| compound | space group | case | method | SOC-corrected Abbe value |
|---|---|---|---|---|
| HfSn2O6 | No. 58 | gap: HSE06, wavelength: 589, thickness: 500 | an independent-particle absorption spectrum with spin-orbit coupling (PBE, with HSE06's shift) | 38.4 |
| Cs2KBiBr6 | No. 87 | gap: HSE06, wavelength: 805, thickness: 500 | an independent-particle absorption spectrum with spin-orbit coupling (PBE, with HSE06's shift) | 11.6 |